DFT results

Formula & Symmetry & System & Functional & Result \\
\hline
lead cadmium iodide Pb₂CdI₆ & P3̄1m & - & r2SCAN+rVV10 & atomic volume 41 Å³/atom \\
Hf-V-W compound HfVW₂ & F4̄3m & using the NbVW₂ cell parameters & DFT (r2SCAN) & average DOS within approximately ±0.2 eV of the Fermi level 1.122 states/eV per atom; mean magnitude of the group velocity on the Fermi surface 5.057 10⁵ m/s; directionally averaged bare plasma frequency 7.595 eV; bulk resistivity × MFP, directional mean 5.035 10⁻¹⁶ Ω m² \\